Task: estimate the r²SCAN+rVV10 with HSE06 band edges result for I4/mmm Rb2CaH4(001) on Ia-3 Sc2O3(100).
Answer: E_v(Rb₂CaH₄) - E_v(Sc₂O₃) 1.31 eV and E_c(Rb₂CaH₄) - E_c(Sc₂O₃) 0.05 eV

Task: estimate the r²SCAN+rVV10 with HSE06 band edges result for Pm-3m CsPbF3(100) on I-42d CdSiAs2(110).
Answer: E_v(CsPbF₃) - E_v(CdSiAs₂) -1.09 eV

Task: estimate the r²SCAN+rVV10 with HSE06 band edges result for the tetragonal AgInS₂(110)/tetragonal AlGaAs₂(100) [zincblende (110)] interface (remark: not checked against measurements).
Answer: E_v(AgInS₂) - E_v(AlGaAs₂) -0.82 eV and E_c(AgInS₂) - E_c(AlGaAs₂) -1.12 eV

Q: What does r²SCAN+rVV10 with HSE06 band edges give for the anti-K2NiF4-type Ca₄Bi₂O(001)/cubic SiC₂N₄(100) interface?
A: The E_v(Ca₄Bi₂O) - E_v(SiC₂N₄) is 3.74 eV and the E_c(Ca₄Bi₂O) - E_c(SiC₂N₄) is -0.90 eV.

Task: estimate the r²SCAN+rVV10 with HSE06 band edges result for the monoclinic La₂SiO₅(100)/rhombohedral MgCN₂(112̄0) interface.
Answer: E_v(La₂SiO₅) - E_v(MgCN₂) -1.40 eV and E_c(La₂SiO₅) - E_c(MgCN₂) -0.18 eV

Task: estimate the r²SCAN+rVV10 with HSE06 band edges result for the hexagonal MoSe₂(0001)/triclinic Ca₂V₂O₇(001) interface.
Answer: E_v(MoSe₂) - E_v(Ca₂V₂O₇) 2.45 eV and E_c(MoSe₂) - E_c(Ca₂V₂O₇) -0.66 eV

Q: What does r²SCAN+rVV10 give for the tetragonal CuGaS₂(101)/tetragonal CuAlS₂(101) interface, fit 2 (remark: not checked against measurements)?
A: The E_v(CuGaS₂) - E_v(CuAlS₂) is 0.19 eV and the E_c(CuGaS₂) - E_c(CuAlS₂) is -0.77 eV.

Task: estimate the r²SCAN+rVV10 with HSE06 band edges result for P42/mnm MgF2(100) on Cmcm SnSe(010).
Answer: E_v(MgF₂) - E_v(SnSe) -7.02 eV and E_c(MgF₂) - E_c(SnSe) 2.12 eV